DFT results

crystal, symmetry, functional, energy above the convex hull [meV/atom], cohesion energy [eV per atom], crystallographic density D_x [g/cm^3]
Cu1 La2 O6 Rh1, R-3, r2SCAN, 11, 5.74, 7.41